Computed values

Compound, Case, Functional, Remark, Potential energy (relative to the slab at rest and the projectile far away) [eV]
adsorbate-free W(100), "one impact of a neutral 8 eV He atom, incident along the normal, on a line that passes 0.46 Å from W at the top and 1.80 Å from W 1.5 Å below the top, slab at 0 K, at the moment of the greatest force on the projectile", PBEsol on r2SCAN geometries, "not checked against measurements; one trajectory, not a mean", 6.84